a (01-12)-oriented Re3C surface (space group R-3c) was studied in r²SCAN, where its workfunction equals 4.72 eV. Within r²SCAN, a (101)-oriented FeNiBe2 surface (space group P4/mmm) is found to have a surface energy of 2.68 J m⁻². Within r²SCAN, TaMo (space group Cmmm) is found to have a K_0 of 241 GPa. Within r2SCAN+rVV10, Hg2GaCl5 (space group Cmme) is found to have a calculated electronic band gap of 2.21 eV. Within r²SCAN, big-cube Zr2Ni is found to have a magnetic moment per atom of 0.00 Bohr magnetons per atom. CdZnSiTe4 (space group I-4) was studied in TASK, where its calculated difference between the minimum direct gap and the fundamental gap with the TASK functional equals 0.15 eV. Hf3Pd (space group Cmcm) was studied in r²SCAN, where its mass density equals 13.02 g/cc, its decomposition energy ΔE_d (compound minus competing phases) equals 59 meV atom⁻¹, its cohesion energy equals 6.12 eV/atom and its N(E_F) equals 0.91 per eV per atom. Within r²SCAN, the (10-5) surface of B3O2F5 (space group P21) is found to have a surface energy of 0.08 J m⁻². LuBO3 (space group Cmcm) was studied in r2SCAN+rVV10, where its mass density equals 7.49 g/cc and its cohesion energy equals 7.27 eV/atom. In the lab, LuBO3 (phase not stated) shows a density of 6.9 g/cm³. Cu3TiTa3O11 (space group R-3c) was studied in r2SCAN+U, where its mass density equals 7.72 g/cc and its decomposition energy ΔE_d (compound minus competing phases) equals 21 meV atom⁻¹. K2NaAu2 (space group P42/mnm) was studied in r²SCAN, where its atomic volume equals 31.5 Å³ per atom. Within r2SCANh, of the electrons alone, at long wavelengths, KBi(IO3)3(OH) (space group P-1) is found to have a linear birefringence of 0.144 and a real part of the refractive index of 1.927.